Simulation summary

HfPd [P4/nmm] / WC / density of states within about 0.2 eV of the Fermi level 0.860 states/eV per atom
GeSi10C [P3m1], -3% biaxial strain in the (0001) plane / PBEsol / computed band gap 0.0 eV
LiICl$_{2}$ [P6$_{3}$/mmc] / GAM / volume 29 Å³/atom
VRh2Pd [P4/mmm] / r2SCAN / phonon-limited resistivity at 300 K 26 μΩ cm
ordered ZrSi$_{0.5}$Ge$_{0.5}$O$_{4}$ [I$\bar{4}$m2], biaxially strained by +1% in the (110) plane / GW (G0W0 from HSE06) / computed band gap 7.2 eV
CdMg$_{6}$S$_{7}$ [R3m] / PBEsol / hole mass (harmonic mean over directions) 0.617 m_e / shear modulus (Hill average) 18.03 GPa / Young's modulus (Hill average) 49.02 GPa / elastic constant C11 88.77 GPa / elastic constant C12 45.91 GPa
ZrPtGe [F$\bar{4}$3m], at 1.5 GPa / DD-r2SCANH / computed smallest direct gap 2.445 eV
VRuTaO$_{6}$ [P4$_{2}$nm] / r2SCAN+rVV10 / largest spin moment on one atom 0.839 μB
Zn2GaAl3O8 [R-3m], -1.2% biaxial strain in the (0001) plane / B3PW91 / computed band gap 5.9 eV
CuAg$_{2}$VTe$_{4}$ [P$\bar{4}$2m] / PBEsol / bulk modulus 25 GPa
NaBaHgBi [F$\bar{4}$3m] / HSE06 / computed band gap 1.1 eV
TeSe$_{3}$O$_{8}$ [Ama2], uniaxial strain ∥ [010]: -2% / rVV10 (remark: without LO-TO splitting) / top optical phonon 834 cm-1
Mg$_{2}$ZnC$_{3}$N$_{6}$ [C2/m] / PBEsol (remark: doubtful: it relaxed to a cell whose proportions differ from the given one's by over 8%) / hole mass (harmonic mean over directions) 0.975 m_e / shear modulus (Hill average) 27.06 GPa / Young's modulus (Hill average) 75.01 GPa / highest zone-centre vibration of the computed cell 2124 cm⁻¹ / energy of mixing from MgCN2 and ZnCN2 in the R-3m structure 1.016 meV/atom / Poisson's ratio (Hill average) 0.386
ordered Mo$_{0.8}$W$_{0.2}$ [P$\bar{1}$] / PET-OMat-S (machine-learned potential) / volume 16 Å³/atom
lithium aluminum iodide [I$\bar{4}$] / HSE06 / elastic constant C13 4.36 GPa / elastic constant C33 8.87 GPa / elastic constant C44 4.52 GPa / Poisson's ratio (Hill average) 0.232 / longitudinal speed of sound in a polycrystal 1.518 km/s / transverse speed of sound in a polycrystal 0.897 km/s
LaAlSeS [Pm] / PET-OMAD-S (machine-learned potential) / bulk modulus 60 GPa